## W2IrPt (space group Pmm2)
r²SCAN results
formation enthalpy: -0.3 eV atom⁻¹

## Ga2S2Se (space group I4_1md)
GGA-PBEsol results
formation enthalpy: -0.7 eV atom⁻¹

## Hf2TeSe (space group Pc)
r²SCAN results
formation enthalpy: -1.0 eV atom⁻¹

## K2AcSbTe4 (space group P2/m)
mBEEF results
formation enthalpy: -1.1 eV atom⁻¹